First-principles data

DD-r2SCANH gives triclinic KSnAlF6 (potassium tin aluminum fluoride) in P1 a theoretical band gap of 8.2 eV.
HISS predicts that IrN2 in P21/c (+2.4% biaxial strain in the (010) plane) has a theoretical band gap of 1.3 eV.